Task: estimate the HSE06 result for orthorhombic FeTi2Si2 in Immm.
Answer: volume 13.5 Å³ per atom

Task: estimate the LDA result for tetragonal RbV2S2O in P4/mmm.
Answer: density of states within about 0.4 eV of the Fermi level 0.442 states/eV per atom and largest spin moment on one atom 1.514 μB